{"formula": "Hf2Pd2Ag2InAl", "sg": "P-4m2", "xc": "r2SCAN", "resistivity times mean free path along worst axis [×10⁻¹⁶ Ω m²]": 20.4}
{"formula": "RuAgSn4", "sg": "No. 140", "xc": "r2SCAN", "resistivity times mean free path along worst axis [×10⁻¹⁶ Ω m²]": 22.8}
{"formula": "Sr3Rh2Ga", "sg": "Pnma", "xc": "r2SCAN", "resistivity times mean free path along worst axis [×10⁻¹⁶ Ω m²]": 49.4}
{"formula": "BaMgPdGe2", "sg": "No. 119", "xc": "r2SCAN", "resistivity times mean free path along worst axis [×10⁻¹⁶ Ω m²]": 18.1}
{"formula": "Ba8PtAs2", "sg": "No. 12", "xc": "r2SCAN", "resistivity times mean free path along worst axis [×10⁻¹⁶ Ω m²]": 99.4, "spin polarisation of current [%]": 28}
{"formula": "Sr2CuSi3", "sg": "No. 69", "xc": "r2SCAN", "resistivity times mean free path along worst axis [×10⁻¹⁶ Ω m²]": 140}
{"formula": "Nb13Pt3", "sg": "No. 38", "xc": "r2SCAN", "resistivity times mean free path along worst axis [×10⁻¹⁶ Ω m²]": 15.2}
{"formula": "Pd8AgSe2", "sg": "No. 8", "xc": "r2SCAN", "resistivity times mean free path along worst axis [×10⁻¹⁶ Ω m²]": 21.1}
{"formula": "Sc2Pt3Si2", "sg": "No. 55", "xc": "r2SCAN", "resistivity times mean free path along worst axis [×10⁻¹⁶ Ω m²]": 113}
{"formula": "Y3Rh2Ga3", "sg": "No. 63", "xc": "r2SCAN", "resistivity times mean free path along worst axis [×10⁻¹⁶ Ω m²]": 45.6}
{"formula": "Ag7Zn5Sn", "sg": "No. 44", "xc": "r2SCAN", "resistivity times mean free path along worst axis [×10⁻¹⁶ Ω m²]": 19.2}
{"formula": "Hf5TiRu4", "sg": "P4/mmm", "xc": "r2SCAN", "resistivity times mean free path along worst axis [×10⁻¹⁶ Ω m²]": 34.2}
{"formula": "NiVSe2", "sg": "No. 11", "xc": "r2SCAN", "resistivity times mean free path along worst axis [×10⁻¹⁶ Ω m²]": 77.6, "spin polarisation of current [%]": 29}
{"formula": "LiSnN", "sg": "No. 12", "xc": "r2SCAN+rVV10", "resistivity times mean free path along worst axis [×10⁻¹⁶ Ω m²]": 790}
{"formula": "Hf4FeCoP2", "sg": "No. 6", "xc": "r2SCAN", "resistivity times mean free path along worst axis [×10⁻¹⁶ Ω m²]": 39.5}
{"formula": "Mg3PdAu4", "sg": "No. 123", "xc": "r2SCAN", "resistivity times mean free path along worst axis [×10⁻¹⁶ Ω m²]": 12.6}